First-principles data

| formula | symmetry | method | elastic stiffness coefficient c44 [GPa] | maximum zone-centre vibrational frequency of the computational cell [cm-1] | ΔE_mix vs. R-3m CaHfSb2 and R-3m SrHfSb2 [meV/atom] | VRH Poisson's ratio | polycrystalline longitudinal elastic wave velocity v_l [km s⁻¹] | isotropic aggregate V_S [km s⁻¹] |
|---|---|---|---|---|---|---|---|---|
| Sr3CaHf4Sb8 | R-3m | PET-OMat-S (machine-learned potential) | 43.29 | 159.2 | 4.157 | 0.286 | 3.542 | 1.939 |